{"compound": "Ti4CN3", "space_group": "Cmmm", "system": "-0.8% biaxial strain in the (010) plane", "method": "PET-OMat-S (machine-learned potential)", "strain energy Es [meV atom⁻¹]": 2.331, "⟨σ∥⟩ (tension positive) [GPa]": -4.909}
{"compound": "GaW4S8", "space_group": "F-43m", "system": "(001) in-plane biaxial strain of +1.5%", "method": "GFN1-xTB (tight binding)", "remark": "doubtful: the average over energy may be far from the value at the Fermi level itself, and can even change the other way", "DOS within ~0.4 eV of EF [states/eV per atom]": 0.346}